Computed values

At the PET-OMat-S (machine-learned potential) level, a neutral Y vacancy in BaYPt2P2 (P-3m1) (24-atom cell, from the pure elements) shows an E_f of 4.64 eV.
At the PET-OMAD-S (machine-learned potential) level, a neutral Os-on-Hf antisite in HfOsP (P31m) (27-atom cell, from the pure elements) shows an E_f of 3.40 eV.